First-principles data

RPBE//rev-vdW-DF2 run on CH2C(O)CHC(CH2)O adsorbed on Ru(0001) precovered with 3.9 CO per nm², 1.02 nm² cell (remark: the same calculation in rev-vdW-DF2 missed its lab check on clean surfaces) finished: formation energy E_f with respect to gaseous CH4, H2O and H2 = 7.22 eV, change in adsorbate binding energy from the clean surface (positive = weakened, negative = strengthened) = 0.89 eV